First-principles data

## Be2SiC2 in P63cm, #185, (11-20)-oriented surface
DFT-r2SCAN results
surface energy: 2.31 J/m^2

## TlCsP2S6 in Pmmn, #59
DFT-r2SCAN results
calculated band gap: 2.10 eV

## V2LaSr2O7 in C2/m, #12
DFT-r2SCAN results
maximum on-site magnetic moment: 1.11 Bohr magnetons
magnetisation μ0M: 0.00 T
E(lowest non-FM order) − E(FM): -52 meV per magnetic atom

## TiZnMgO4 in P4122, #91, (103)-oriented surface
DFT-r2SCAN results
surface energy: 1.44 J/m^2

## IrBaAs2 in Cmcm, #63
DFT-PBEsol results
magnetic moment: 0.00 Bohr magnetons per atom

## BiKTeS in F-43m, #216
r2SCAN+rVV10 results
density: 5.49 g cm⁻³
energy relative to competing phases: 42 meV/atom
energy of cohesion: 3.06 eV/atom

## MoTiC2 in P63/mmc, #194, (10-13)-oriented surface
DFT-r2SCAN results
work function Φ: 3.88 eV

## Zn15MnGe16As24P8 in P1, #1
DFT-r2SCAN results
shear modulus μ: 45 GPa
Young's modulus of elasticity: 112 GPa